{"compound": "lacunar spinel Mo4AlS8", "space_group": "F-43m, no. 216", "system": "under 4.5 GPa pressure", "method": "LDA", "calculated E_g [eV]": 0.00}
{"compound": "SrBa2F6", "space_group": "P-3m1", "method": "r²SCAN", "electron effective mass m* [m_e]": 0.51}